DFT results

According to r2SCAN+rVV10, AcTeSe (P4bm) has a second-largest principal plasma energy ħω_p as a fraction of the largest of 1. At the r²SCAN level, BaSi2 (P6/mmm) shows a second-largest principal plasma energy ħω_p as a fraction of the largest of 1. According to r²SCAN, trigonal InZrS₂ (No. 164) has a second-largest principal plasma energy ħω_p as a fraction of the largest of 1, an average interband ε_2 from 800 to 2500 nm of 12.3, an average C_abs/V of a small sphere in water (λ = 700–1350 nm) of 12.9 μm² per μm³ and an average C_abs/V of a small sphere in water (λ = 400–700 nm) of 15.1 μm² per μm³. According to r²SCAN, rhombohedral Li₁₅Cu₈Sn₆ (No. 166) has a second-largest principal plasma energy ħω_p as a fraction of the largest of 1 and a red-green coordinate a* minus yellow-blue coordinate b* of -42. At the r²SCAN level, BaZrSe2 (P4/mmm) shows a second-largest principal plasma energy ħω_p as a fraction of the largest of 0.36, an average interband ε_2 from 800 to 2500 nm of 8.0, an average C_abs/V of a small sphere in water (λ = 700–1350 nm) of 8.6 μm² per μm³ and an average C_abs/V of a small sphere in water (λ = 400–700 nm) of 12.9 μm² per μm³. At the r²SCAN level, half-Heusler MgPdSb shows a second-largest principal plasma energy ħω_p as a fraction of the largest of 1. According to r2SCAN+rVV10, orthorhombic HgTaS₂ (No. 26) has a second-largest principal plasma energy ħω_p as a fraction of the largest of 0.53. At the r2SCAN+rVV10 level, orthorhombic Cu₃Te₂Se (No. 59) shows a second-largest principal plasma energy ħω_p as a fraction of the largest of 0.38. According to r²SCAN, hexagonal CaCuSi (No. 194) has a second-largest principal plasma energy ħω_p as a fraction of the largest of 1. According to r²SCAN, MgPtCd2 (Fm-3m) has a second-largest principal plasma energy ħω_p as a fraction of the largest of 1. At the r2SCAN+rVV10 level, tetragonal KNa₂Bi₃ (No. 123) shows a second-largest principal plasma energy ħω_p as a fraction of the largest of 1. According to r2SCAN+rVV10, trigonal CaScTaN₃ (No. 156) has a second-largest principal plasma energy ħω_p as a fraction of the largest of 1. According to r2SCAN+rVV10, monoclinic SrAs₂ (No. 11) (remark: only rough, in a semimetal) has a second-largest principal plasma energy ħω_p as a fraction of the largest of 0.72. At the GGA-PBEsol level, orthorhombic rubidium auride (RbAu) (No. 63) (wavelength: 633, thickness: 10) (remark: only rough, in a semimetal) shows a second-largest principal plasma energy ħω_p as a fraction of the largest of 0.74. At the r²SCAN level, hexagonal SrYS₂ (No. 194) shows a second-largest principal plasma energy ħω_p as a fraction of the largest of 1, an average interband ε_2 from 800 to 2500 nm of 1.4, an average C_abs/V of a small sphere in water (λ = 700–1350 nm) of 3.5 μm² per μm³ and an average C_abs/V of a small sphere in water (λ = 400–700 nm) of 18.7 μm² per μm³. According to r2SCAN+rVV10, Li3Lu2Te4 (R-3m) has a second-largest principal plasma energy ħω_p as a fraction of the largest of 1. According to r²SCAN, Ca4NiAu (Pmc21) has a second-largest principal plasma energy ħω_p as a fraction of the largest of 0.94, an average interband ε_2 from 800 to 2500 nm of 32.9, an average C_abs/V of a small sphere in water (λ = 700–1350 nm) of 7.3 μm² per μm³ and an average C_abs/V of a small sphere in water (λ = 400–700 nm) of 41.6 μm² per μm³. At the r2SCAN+rVV10 level, tetragonal Mg₃InS₄ (No. 123) shows a second-largest principal plasma energy ħω_p as a fraction of the largest of 1. At the r²SCAN level, Rb2Bi2O5 (P4/mmm) shows a second-largest principal plasma energy ħω_p as a fraction of the largest of 1, an average interband ε_2 from 800 to 2500 nm of 0.2, an average C_abs/V of a small sphere in water (λ = 700–1350 nm) of 20.4 μm² per μm³ and an average C_abs/V of a small sphere in water (λ = 400–700 nm) of 22.3 μm² per μm³. At the r²SCAN level, trigonal Rb₄HgC₁₆ (No. 164) shows a second-largest principal plasma energy ħω_p as a fraction of the largest of 1 and a red-green coordinate a* minus yellow-blue coordinate b* of 2. At the r²SCAN level, trigonal Ni₃Be₂Si₄ (No. 164) shows a second-largest principal plasma energy ħω_p as a fraction of the largest of 1. At the r2SCAN+rVV10 level, tetragonal Ba₂SbF₂ (No. 139) shows a second-largest principal plasma energy ħω_p as a fraction of the largest of 1. At the r2SCAN+rVV10 level, tetragonal Ac₂BiSbO₂ (No. 115) shows a second-largest principal plasma energy ħω_p as a fraction of the largest of 1. At the r²SCAN level, trigonal ordered Ba₀.₅Ca₀.₅CuSi (No. 164) shows a second-largest principal plasma energy ħω_p as a fraction of the largest of 1. According to r2SCAN+rVV10, rhombohedral NaCaTa₂N₄ (No. 166) has a second-largest principal plasma energy ħω_p as a fraction of the largest of 1. At the r²SCAN level, cubic ZrPt (No. 221) shows a second-largest principal plasma energy ħω_p as a fraction of the largest of 1. At the r²SCAN level, Li3CuCl2 (P4/nmm) (remark: only rough, in a semimetal) shows a second-largest principal plasma energy ħω_p as a fraction of the largest of 1. At the r2SCAN+rVV10 level, trigonal Ca₃O₂ (No. 164) (remark: only rough, in a semimetal) shows a second-largest principal plasma energy ħω_p as a fraction of the largest of 1. According to r²SCAN, trigonal Mg₅CuSn₃ (No. 156) has a second-largest principal plasma energy ħω_p as a fraction of the largest of 1. According to r²SCAN, orthorhombic LiSc₂O₃ (No. 65) has a second-largest principal plasma energy ħω_p as a fraction of the largest of 0.85, an average interband ε_2 from 800 to 2500 nm of 1.3, an average C_abs/V of a small sphere in water (λ = 700–1350 nm) of 27.9 μm² per μm³ and an average C_abs/V of a small sphere in water (λ = 400–700 nm) of 34.6 μm² per μm³. According to r²SCAN, Li2SrSi (Pmmn) (remark: only rough, in a semimetal) has a second-largest principal plasma energy ħω_p as a fraction of the largest of 0.76. At the r²SCAN level, cubic Li₂MgIn (No. 216) shows a second-largest principal plasma energy ħω_p as a fraction of the largest of 1.